[RPBE] cotunnite-type strontium hydride, biaxially strained by -3.6% in the (001) plane, cell otherwise fixed: hole eff. mass (directional harmonic avg.) = 2.405 m_0
[r²SCAN] monoclinic Ba2V3O9 (No. 4): magnetization M = 0.07 Bohr magnetons per atom